Simulation summary

Formula & Functional & Remark & Log10 of the forward rate constant in s⁻¹ (200 °C) & Log10 of the forward rate constant in s⁻¹ (300 °C) & Log10 of the forward rate constant in s⁻¹ (400 °C) \\
\hline
the reaction Co(CO)(NO)* → Co(CO)* + NO* on Co(0001) & harmonic transition-state theory on r2SCAN+rVV10//rev-vdW-DF2 & the same calculation in rev-vdW-DF2 missed its lab check on barriers; a ligand is bound by another atom than usual & 9.5 & 10.2 & 10.7 \\